First-principles data

| crystal | symmetry | system | theory | remark | EA [eV] |
|---|---|---|---|---|---|
| In₃GaSb₄ | P4̄3m | (110) face, Sb-terminated, with 2 In beneath, from the bulk band edges | HSE06 hybrid DFT | - | 4.37 |
| GaSi3C3N | Pm | (10-1) surface, ending in Ga over C, from the bulk band edges | r2SCAN meta-GGA | - | 2.95 |
| AgCSO₃F₃ | R3̄ | (101̄1) face, F-terminated, with O (out of AgO), F, C (out of CF), S, O, F (out of CF), O, Ag (out of AgO) and F beneath, from the bulk band edges | r²SCAN+rVV10 | - | 4.99 |
| SrMgCoF₆ | P3̄1c | (101̄1) face, F-terminated, with F and Co beneath, from the bulk band edges | r²SCAN+U | - | 2.25 |
| TiGe2O6 | C2/c | (11-1) surface, ending in O over Ge, from the bulk band edges | HSE06 hybrid DFT | - | 4.28 |
| Ba₂TbNbO₆ | I4/m | (001) face, O-terminated, with 2 Ba beneath, from the bulk band edges | r2SCAN meta-GGA | 4f levels left out | 0.59 |
| MgHg2Te3 | Cmc21 | (110) surface, ending in Hg2Te2 over MgHgTe2, from the bulk band edges | r²SCAN+rVV10 | - | 4.59 |
| LaGaTiO₅ | C2/c | (110) face, O-terminated, with LaGaO beneath, from the bulk band edges | HSE06 hybrid DFT | - | 2.02 |
| BaLa₂PtO₅ | P4/mbm | (100) face, La-terminated, with 2 O beneath, from the bulk band edges | r2SCAN meta-GGA | The ionisation energy lies outside the usual range, so it may be wrong | -1.26 |
| C₁₂H₂₄Br₂FeN₂₄O₆ | P1̄ | (101) face, terminated by N (out of 4 N), with H (out of HN₂), C, N (out of HNBr) and H beneath, from the bulk band edges | HSE06 hybrid DFT | - | 3.71 |
| Zn₂TeSe | Cm | (113̄) face, Zn₂TeSe-terminated, with Zn₂TeSe beneath, from the bulk band edges | r²SCAN+rVV10 | - | 3.90 |
| FeS₆F₂ | P1̄ | (001) face, S-terminated, with S and S beneath, from the bulk band edges | r²SCAN+rVV10 | - | 3.78 |